orthorhombic In₂O₃ (space group Pnma, no. 62) by HSE06 with spin-orbit coupling where it matters, over all directions => mean electron effective mass 0.17 m_e; vs measured: In2O3 (Ia-3): electron mass = 0.3 m_e (crystalline)
rhombohedral CCaN₂ (space group R3̄m, no. 166) by HSE06 with spin-orbit coupling where it matters, over all directions => mean electron effective mass 0.60 m_e
tetragonal zircon BiVO4 (space group I41/amd) by HSE06 with spin-orbit coupling where it matters, over all directions => mean electron effective mass 1.37 m_e
SrAs2O6 (space group P-31m) by r²SCAN+rVV10 => mean electron effective mass 0.48 m_e
zinc blende AlP by r²SCAN+rVV10 => mean electron effective mass 0.33 m_e
Bi2MnSe4 (space group C2/m) by r²SCAN+rVV10 => mean electron effective mass 0.32 m_e
double perovskite La₂MgO₆Sn by r²SCAN+rVV10 => mean electron effective mass 0.71 m_e
double perovskite NiO₆Sr₂U by r²SCAN+U+rVV10, without spin-orbit coupling, over all directions (remark: or more) => mean electron effective mass 50.00 m_e
orthorhombic LaO₃Y (space group Ibca, no. 73) by HSE06 with spin-orbit coupling where it matters, over all directions => mean electron effective mass 0.58 m_e
orthorhombic BiO₄Ta by HSE06 with spin-orbit coupling where it matters, over all directions => mean electron effective mass 1.53 m_e
alarsite (AlAsO₄) by HSE06 with spin-orbit coupling where it matters, over all directions => mean electron effective mass 0.50 m_e
rhombohedral La₆O₁₂U (space group R3̄, no. 148) by HSE06 with spin-orbit coupling where it matters, over all directions (remark: or more) => mean electron effective mass 50.00 m_e